Calculated properties

(11-20) Zn<sub>2</sub>HgS<sub>2</sub>Se surface (No. 160), 5.9 Å film | DFT (PBEsol) | surface energy 0.29 J/m2
IrRh8 (I4/mmm), (001) surface, 5.7 Å film | r2SCAN+D3(BJ)+SOC (remark: doubtful: it includes the strain energy of another functional's geometry) | surface energy 3.15 J/m2
(110) AgAuZrHf surface (No. 99), 12.2 Å film | HSE06 hybrid DFT (remark: doubtful: it includes the strain energy of another functional's geometry) | surface energy 1.63 J/m2
HfV6Ge6 (P6/mmm), (10-11) surface, 7.8 Å film | DFT (PBEsol) | surface energy 2.09 J/m2
(110) AuGeP<sub>2</sub> surface (No. 122), 5.9 Å film | r2SCAN meta-GGA | surface energy 0.78 J/m2
Ta2MoCrN4 (P-6m2), (11-20) surface, 4.2 Å film | r2SCAN meta-GGA | surface energy 2.52 J/m2
Cu5Ge (C2/m), (100) surface, 11.4 Å film | DFT-LDA (remark: doubtful: it includes the strain energy of another functional's geometry) | surface energy 1.71 J/m2
(010) NaO<sub>3</sub> surface (No. 44), 8.1 Å film | r2SCAN meta-GGA | surface energy 0.61 J/m2
(10-10) InPtSr surface (No. 189), 6.6 Å film | r2SCAN meta-GGA | surface energy 0.80 J/m2
Ti2RuAl3 (P63/mmc), (10-10) surface, 8.8 Å film | HSE06 hybrid DFT (remark: doubtful: it includes the strain energy of another functional's geometry) | surface energy 1.73 J/m2
(100) Ag<sub>2</sub>CaGe<sub>2</sub> surface (No. 139), 4.3 Å film | DFT (PBEsol) | surface energy 0.98 J/m2
(10-10) AgGdMg surface (No. 189), 6.6 Å film | HSE06 hybrid DFT (remark: not the ground state; doubtful: it includes the strain energy of another functional's geometry) | surface energy 1.34 J/m2